Computed values

r²SCAN+rVV10 run on (101)-oriented alpha-cristobalite SiO₂ with 4.9 Q3 Si-OH surface sites per nm², band of the bend of OH bonded to Hf and Sn (mixed with the Sn-O stretch of OH bonded to Hf and Sn; the lower in wavenumber of 2 such; one mode per cell) at the reacting site after the step Sn-O-H* + HfCl4 → Sn-O-HfCl3* + HCl (earlier: SnCl4 binds at O-H and loses Cl as HCl, then H2O replaces the grafted group's Cl with OH, releasing HCl (three times)), 1.6 nm² cell (remark: the product may have lower forms; less sure, as it couples to atoms that were held) finished: share of the assigned vibration in the band = 50 %
r²SCAN+rVV10 run on β-Si₃N₄(0001) with 6.0 NH₂/nm² and 6.0 NH/nm², band of the bend of CH bonded to two C and Ru (mixed with the skeletal bend at CH bonded to two C and Ru; the 4th highest in wavenumber of 4 such; 6 modes per cell) at the reacting site after the step N-H* + Ru(EtCp)(dmpd) → N-Ru(EtCp)* + Hdmpd (dmpd = 2,4-dimethylpentadienyl), 1.5 nm² cell (remark: the product may have lower forms) finished: share of the assigned vibration in the band = 62 %
r²SCAN+rVV10 run on bare Ir(111), band of the skeletal bend at N bonded to two C, Ir and Ti (mixed with the skeletal bend at Ti bonded to three Ir and three N; the lower in wavenumber of 2 such; 2 modes per cell) at the reacting site after the step Ti(NMe2)4 → Ti(NMe2)3* + NMe2*, 1.0 nm² cell (remark: the product may have lower forms) finished: share of the assigned vibration in the band = 46 %